First-principles data

Formula & Space group & Method & Remark & Enthalpy of formation [eV atom⁻¹] \\
\hline
HfZrAsP & P$\bar{3}$m1, trigonal & r2SCAN+SOC & doubtful: it includes the strain energy of another functional's geometry & -1.43 \\
Sr3SiCl2 & Immm & TM & doubtful: it includes the strain energy of another functional's geometry & -1.49 \\